According to DFT-LDA, a neutral copper vacancy defect (Vac_Cu) (next to 8 Pd) in Pd6Cu5Ge (Immm) (24-atom cell, from the pure elements) (remark: doubtful: it includes the strain energy of another functional's geometry) has a formation energy of 1.35 eV. At the HSE level, a neutral gallium vacancy defect (Vac_Ga) (next to 5 Ga) in BaPdGa6 (P4/mmm) (32-atom cell, from the pure elements) (remark: doubtful: it includes the strain energy of another functional's geometry) shows a formation energy of 1.49 eV. At the GGA-PBEsol level, a neutral lead vacancy defect (Vac_Pb) in Zr5Pb3O (P63/mcm) (36-atom cell, from the pure elements) shows a formation energy of 2.71 eV. At the AM05 level, a neutral antimony antisite on the aluminum site (Sb_Al) (next to 4 Sb) in ordered AlP0.2Sb0.8 (I-4) (40-atom cell, from the pure elements) (remark: doubtful: it includes the strain energy of another functional's geometry) shows a formation energy of 1.72 eV.